Computed values

When CaNi2Sn2 [P4/nmm] is calculated with r2SCAN, the volume is 19.7 Å³/atom.
When monoclinic Mg3MnTa2N6 [C2/m] is calculated with r2SCAN, the volume is 10.5 Å³/atom.
When rhombohedral CeBr2F [R3m] is calculated with r2SCAN+rVV10, the volume is 26.2 Å³/atom.
When tetragonal Zr2MoGa2 [P4/mbm] is calculated with r2SCAN, the volume is 18.1 Å³/atom.